hybrid DFT (HSE06) gives Mg3Y3IrSi2 (P-62m) (remark: doubtful: it includes the strain energy of another functional's geometry) a formation energy per atom of -0.7 eV per atom.